compound; system; measured; method; calculated bandgap energy [eV]
CuAu-I ordered Ga0.5In0.5As; under biaxial strain of +1% in the (001) plane; Ga0.5In0.5As (alloy, F-43m): band gap 0.72 eV (polycrystal, 300 K, direct, n = 5e16 to 2.5e18 cm-3, photoconductivity); r2SCAN0; 1.54
monoclinic gallia; -; band gap 4.9 eV (direct); HSE06@PBE; 4.01